Calculated properties

| crystal | system | method | remark | result |
|---|---|---|---|---|
| (111) surface of silicon with every outermost atom terminated by a single hydrogen atom | etch step (*Si)3Si(OCH3) + H2O(g) → (*Si)2Si(OCH3)(OH) + *SiH (H2O breaking the Si-Si back bond), 1.15 nm² cell | r2SCAN+rVV10 | not checked against measurements | adsorption energy before reaction (negative if bound) -0.29 eV; reaction energy (from the separated reactants to the product) -0.09 eV |
| a-SiO₂ with a free-OH surface coverage of 1.4 groups/nm² | etch step (*O)2Si(OH)2 + H2O(g) → (*O)Si(OH)3 + *OH (H2O breaking the Si-O back bond; once the site has reacted with 1 H2O), at the Si that starts bonded to O at 1.61, O at 1.63, O at 1.63 and O at 1.64 Å, whose 1.61 Å bond breaks, 1.45 nm² cell | r2SCAN+rVV10 | not checked against measurements; one patch of a glass that a learned potential made; one site of one small amorphous model; the surface is metastable, as it has a lower form | adsorption energy before reaction (negative if bound) -0.73 eV; reaction energy (from the separated reactants to the product) -0.44 eV; reaction energy (from the separated reactants to the product, at the best site found) -0.72 eV |
| β-Si3N4(0001) with 6.0 OH and 6.0 NH per nm² | reaction O-H* + ZnEt2 → O-ZnEt* + C2H6 (first ligand exchange), 1.50 nm² cell | ωB97M-V//r2SCAN+rVV10 with a CCSD(T) cluster correction | not checked against measurements | adsorption energy before reaction (negative if bound) -0.68 eV; reaction energy (from the separated reactants to the separated products) -1.34 eV; reaction energy (from the separated reactants to the adsorbed products, before desorption) -1.66 eV; desorption energy of the gaseous product 0.32 eV |
| InN (0001) surface, 2×2, In adatoms, otherwise adsorbate-free | reaction B(C2H5)3(g) → B(C2H5)2* + C2H5* (dissociative adsorption; B(C2H5)2 goes to the In adatom and C2H5 to the In rest atom) at an adatom and the nearest rest atom (bare In and bare In), 1.30 nm² cell | rev-vdW-DF2//r2SCAN+rVV10 | not checked against measurements; its electronic state is in doubt; the path was followed in a higher electronic state; the surface has already gained unpaired spins | adsorption energy before reaction (negative if bound) -0.56 eV |
| α-AlF₃(01-12) at its fivefold-coordinated site | ligand transfer F* + Si(CH3)3(NMe2) → NMe2* + SiF(CH3)3, which hands NMe2 to a top Al atom (originally bonded to 5 F), 1.92 nm² cell | HSE06-D3(BJ)//r2SCAN+rVV10 | not checked against measurements | adsorption energy before reaction (negative if bound) -1.34 eV; reaction energy (from the separated reactants to the adsorbed products, before desorption) -0.49 eV; reaction energy (from the separated reactants to the separated products, in the surface's lowest form found) 0.20 eV |
| (111) surface of germanium with every outermost atom terminated by a single hydrogen atom | etch step (*Ge)GeH2F + HCl(g) → *GeH + GeH2ClF(g) (HCl breaking the last Ge-Ge back bond), 1.25 nm² cell | HSE06-D3(BJ)//r2SCAN+rVV10 with a ωB97M-V cluster correction | not checked against measurements | adsorption energy before reaction (negative if bound) -0.31 eV; reaction energy (from the separated reactants to the separated products) -0.09 eV; reaction energy (from the separated reactants to the adsorbed products, before desorption) -0.35 eV; desorption energy of the gaseous product 0.26 eV |
| otherwise bare GaN(10-10) | reaction NH3(g) + Cl* → NH2* + HCl(g) (exchange with a surface group; the molecule's H atom bonds to the surface group's Cl atom, and the rest of the molecule stays on the surface) at a surface Ga atom, a neighbouring N bears H, 1.32 nm² cell | rev-vdW-DF2//r2SCAN+rVV10 | not checked against measurements | adsorption energy before reaction (negative if bound) -1.74 eV; reaction energy (from the separated reactants to the separated products) 1.37 eV; reaction energy (from the separated reactants to the adsorbed products, before desorption) 0.81 eV; desorption energy of the gaseous product 0.56 eV |
| otherwise H-terminated diamond (110) surface | reaction C2H4(g) → C2H4* (addition to dangling bonds; one C atom bonds to the bare site) at a bare C atom, a neighbouring C bears H, 1.07 nm² cell | RPBE//r2SCAN+rVV10 | not checked against measurements | adsorption energy before reaction (negative if bound) 0.14 eV; reaction energy (from the separated reactants to the product) 0.87 eV |
| a-Al₂O₃ with 7.2 F/nm² | ligand transfer F* + AlCl2(CH3) → Cl* + AlFCl(CH3), which hands Cl to a top Al atom (originally bonded to 2 O and 2 F), 1.11 nm² cell | r2SCAN+rVV10 | not checked against measurements; one patch of a glass that a learned potential made; the surface is metastable, as it has a lower form | adsorption energy before reaction (negative if bound) -1.95 eV; reaction energy (from the separated reactants to the separated products) -0.01 eV; reaction energy (from the separated reactants to the adsorbed products, before desorption) -1.49 eV; desorption energy of the gaseous product 1.48 eV |
| fivefold site of ScF₃(100) | ligand transfer F* + SiHCl(CH3)2 → Cl* + SiHF(CH3)2, which hands Cl to a top Sc atom (originally bonded to 5 F), 1.62 nm² cell | HSE06-D3(BJ)//r2SCAN+rVV10 | not checked against measurements | adsorption energy before reaction (negative if bound) -1.02 eV; reaction energy (from the separated reactants to the separated products) -0.26 eV; reaction energy (from the separated reactants to the adsorbed products, before desorption) -1.03 eV; desorption energy of the gaseous product 0.77 eV |
| clean (111)A surface of InP with 2×2 reconstruction | reaction Si2H6(g) → SiH3* + SiH3* (dissociative adsorption; SiH3 goes to the In atom and SiH3 to the P atom) at two bonded surface atoms (bare In and bare P), 1.80 nm² cell | r2SCAN+rVV10 | not checked against measurements | adsorption energy before reaction (negative if bound) -0.40 eV; reaction energy (from the separated reactants to the product) -0.51 eV |
| Re(0001) surface, no adsorbates or surface termination groups | reaction TiCl4 → TiCl3* + Cl* (dissociative adsorption), 1.05 nm² cell | rev-vdW-DF2//r2SCAN+rVV10 | not checked against measurements | adsorption energy before reaction (negative if bound) -2.68 eV; reaction energy (from the separated reactants to the product, at the best site found) -2.60 eV |
| bare InAs(110) | reaction TiCl4 → TiCl3* + Cl* (dissociative adsorption), 1.57 nm² cell | RPBE//r2SCAN+rVV10 | not checked against measurements | adsorption energy before reaction (negative if bound) 0.29 eV; reaction energy (from the separated reactants to the product) 0.21 eV |
| InF3(01-12) | ligand transfer F* + AlCl(CH3)2 → Cl* + AlF(CH3)2, which hands Cl to a top In atom (originally bonded to 6 F; already with 2 Cl in place of as many F), 1.17 nm² cell | rev-vdW-DF2//r2SCAN+rVV10 | not checked against measurements | adsorption energy before reaction (negative if bound) -2.02 eV |
| Pt(111) surface, no adsorbates or surface termination groups | reaction Cu(acac)2 → Cu(acac)* + acac* (dissociative adsorption), 1.07 nm² cell | r2SCAN+rVV10 | not checked against measurements; its electronic state is in doubt | adsorption energy before reaction (negative if bound) -2.98 eV |
| unmodified (001) face of monoclinic-phase ZrO₂ | etch step SOCl2(g) → Cl (on 2 Zr) + SOCl (on 1 O and 2 Zr), with the surface's Zr-O parted (SOCl2 breaking its S-Cl bond), 1.07 nm² cell | rev-vdW-DF2//r2SCAN+rVV10 | not checked against measurements; the surface is metastable, as it has a lower form | adsorption energy before reaction (negative if bound) -1.15 eV; reaction energy (from the separated reactants to the product) -2.79 eV |
| Si₀.₅Ge₀.₅(100)-(2×1) surface, each dimer atom capped by one F | etch step (*Ge)2(*SiF)GeF + HF(g) → (*Ge)2GeF2 + *SiHF (HF breaking the Ge-Si dimer bond), 1.22 nm² cell | r2SCAN+rVV10 | not checked against measurements; one random arrangement of the alloy | adsorption energy before reaction (negative if bound) -0.58 eV |